BaLa2PdO5 in P4/mbm, (111) surface by r²SCAN (remark: may be polar) → surface energy γ 1.31 J/m2
AcSiS3 in P21/c by r²SCANh, of the electrons alone, at long wavelengths → birefringence 0.016, refractive index 2.264
PdAu4 intermetallic in C2/m by r²SCAN → ρ_calc 17.35 g/cc, energy relative to the most stable decomposition products 18 meV atom⁻¹, cohesive energy of the solid 3.61 eV per atom, total density of states (TDOS) at EF 0.27 per eV per atom
CaBeO2 in P212121, (210) surface by r²SCAN → surface energy γ 0.96 J/m2
MnIr2 intermetallic in Cm by r²SCAN → highest magnetic moment on any atom 3.69 Bohr magnetons, net magnetization 0.00 T, absolute DOS spin polarization at EF 0.00 %, energy change from FM to the most stable non-FM ordering -329 meV per magnetic atom
Sr2PtGa intermetallic in R3m by r²SCAN, from the optical spectrum → Drude plasma energy ħω_p 4.21 eV
Ba6ZrO8 in Fm-3m by r²SCAN, harmonic → r2SCAN-calculated lowest optical vibrational frequency at Γ (minus sign for imaginary modes) 26 cm-1, r2SCAN wavenumber of the highest optical mode at Γ excluding the non-analytical term 544 cm-1, r2SCAN frequency of the softest cell-doubling mode (imaginary shown as negative) 34 cm-1, max. imag. phonon freq. (r2SCAN, listed as negative, 0 if none) 0 cm-1, upper limit of the r2SCAN phonon spectrum 544 cm-1, avg. phonon freq. (DFT, r2SCAN) 211 cm-1
wurtzite ZnO in P63mc by r²SCAN, for one domain at 0 K → magnitude of d33 along [001] 11.9 pC/N
Fe5Co intermetallic in P-3m1 by r²SCAN, with independent particles → optical constant k of the film at 193 nm 1.61, n (film, λ = 193 nm) 0.82
cryolite-type Na3CuF6 in P21/c by Boltzmann equation in the hybrid HSE06 → average frequency-normalised phonon broadening at 300 K at the HSE06 level 11.9 %
L12 LaPd3 in Pm-3m by r²SCAN → ρ_calc 10.26 g/cc, energy relative to the most stable decomposition products -59 meV atom⁻¹, cohesive energy of the solid 4.88 eV per atom, total density of states (TDOS) at EF 0.23 per eV per atom
V12Ge3Sb in Pmmm, gap: HSE06 by Meep, on PBEsol → reticle-induced offset in best focus between two pitches 6.2 nm, photomask dense-line image contrast 94.7 %
Sr2Zn7 intermetallic in R-3m by r²SCAN → net spin moment 0.00 μB/atom
AlGeP in P3m1, (01-12) surface by r²SCAN (remark: may be polar) → surface energy γ 1.17 J/m2
scandium aluminum silicide (Sc2AlSi2) in P4/mbm, (210) facet by r²SCAN → surface energy γ 1.43 J/m2
Sc5BS4 in I4/m by r²SCAN → compression modulus 102 GPa
germanium(II) telluride in R3m, temperature: 300 by Boltzmann equation in PET-MAD, on a structure that the potential relaxed and DFT didn't → relative coherence contribution to the lattice thermal conductivity at 300 K (BTE, machine-learned potential) 1.18 %, 4-phonon scattering normalised by total scattering for heat-transporting modes at 300 K (phonon Boltzmann equation, MLFF) 17.6 %, phonon MFP at 50% of cumulative κL at 300 K from the Boltzmann transport equation with an MLIP 15.4 nm, 300 K lattice thermal conductivity (LTC) along a from the Peierls–Boltzmann equation using a machine-learned potential 5.22 W m-1 K-1, lattice thermal conductivity along the b axis at 300 K from the Boltzmann transport equation with a machine-learning potential 5.22 W m-1 K-1, c-axis κ_lat at 300 K from Boltzmann transport with a machine-learned force field 2.80 W m-1 K-1; vs experiment: GeTe (rhombohedral, R3m): thermal conductivity = 8 W/(m K) (300 K, total, p-type with high carrier concentration)
strontium molybdenum oxide (Sr7Mo4O19) in C2/m by r²SCANh → computed bandgap energy 3.29 eV
lithium calcium bromide (Li2CaBr4) in C2/m by HSE06 → computed bandgap energy 5.90 eV
indium niobium oxide (InNb3O9) in P21, gap: own, wavelength: 589, thickness: 500 by r²SCAN+rVV10 with independent particles and r²SCAN+rVV10's gap → polarization-dependent absorption edge shift 0.05 eV, absorption coefficient at 589 nm 0.00 per μm, photovoltaic efficiency limit for an absorber thickness of 500 nm 1.0 %, IPA optical dielectric constant 5.74, Abbe value 13.9
RhSbAs in P21/c by r²SCAN+rVV10 → computed bandgap energy 0.42 eV; vs experiment: band gap = 0.4 eV (ceramic, 300 to 500 K, thermal gap, approximate, resistivity vs temperature)
Ag2Ga2Te3S in C2 by HSE06 → computed direct gap Eg^dir 1.44 eV
KAgZnTe2 in I-4m2 by HSE06 → highest Γ-point phonon frequency without LO–TO splitting (HSE06) 160 cm-1, maximum IR mode intensity calculated with HSE06 412 km/mol per formula unit, ΣI_IR/V (all modes, HSE06) 4.41 km/mol per Å³, HSE06 IR intensity ratio I_max/ΣI 62 %, strongest IR-active phonon frequency from the HSE06 hybrid functional 95 cm-1
magnesium vanadium oxide (Mg6VO8) in Fm-3m by r²SCAN → E_f -2.89 eV per atom